Simulation summary

Formula	Symmetry	System	Method	Remark	Electron band mass [m_0]
ZrSi5N8	F-43m	-	GGA-PBEsol	-	0.50
Ba2AlNbO6	Fm-3m	-	vdW-DF2	doubtful	1.38
triclinic YGaI2Cl2	P-1	-	r2SCAN meta-GGA	doubtful	1.37
orthorhombic NaAuSe	Cmcm	-	DFT-LDA	doubtful: it relaxed to a cell whose proportions differ from the given one's by over 8%	0.27
orthorhombic LiCu2TaSeS3	Imm2	-	GGA-PBEsol	-	1.03
orthorhombic ordered CaSe0.25Te0.75	Cmmm	-	r2SCAN meta-GGA	doubtful	0.37
triclinic C2H18CdN2O12S2	P-1	under 1 GPa pressure	TASK	-	1.01
SnO	Pmn21	-	rev-vdW-DF2	-	0.34